According to LAK on r2SCAN geometries, an In atom (bonded to 6 O; 3.69 Å from the defect) at an O vacancy holding one H (charge +1; as H on metal; the missing O was bonded to 3 In; nearest metals In at 2.1 Å, In at 2.2 Å, In at 2.3 Å, In at 3.1 Å and In at 3.2 Å) in amorphous-phase In₂O₃ (remark: such values missed their lab check, which had only other elements; a learned potential made the glass) has a C_Q (e²qQ/h) of ¹¹⁵In of -152 MHz.